Simulation summary

With GGA-PBEsol, we obtain for triclinic ordered Ag<sub>2</sub>HgSiTe<sub>2.5</sub>Se<sub>1.5</sub> (P1) a mean Se–neighbor distance (4 nearest neighbors) of 2.593 Å.
With r²SCAN, we obtain for CdHg3Te3Se (Cm) a mean Se–neighbor distance (4 nearest neighbors) of 2.698 Å and a mean Te–neighbor distance (4 nearest neighbors) of 2.838 Å.
With r²SCAN, we obtain for monoclinic AgHg<sub>2</sub>InSe<sub>4</sub> (Cm) a mean Se–neighbor distance (4 nearest neighbors) of 2.663 Å.
With GGA-PBEsol, we obtain for monoclinic ordered Mg<sub>0.4</sub>Cd<sub>0.6</sub>Se<sub>0.4</sub>S<sub>0.6</sub> (Cm) a mean Se–neighbor distance (4 nearest neighbors) of 2.598 Å and a mean S–neighbor distance (4 nearest neighbors) of 2.499 Å.